Task: estimate the PBEsol result for tetragonal Al3P2As (#119) (remark: without LO-TO splitting).
Answer: highest zone-center phonon frequency 436 cm⁻¹